First-principles data

Formula & Symmetry & System & Method & Result \\
\hline
intermetallic Ta$_3$Nb$_8$ & C2/m, #12 & (001) facet, d$_{slab}$ = 18.6 Å & r²SCAN+SOC & theoretical energy gap 0.00 eV \\
CuSi$_2$P$_3$ & Cm, #8 & - & SevenNet-l3i5 (machine-learned potential) & K$_0$ 88 GPa \\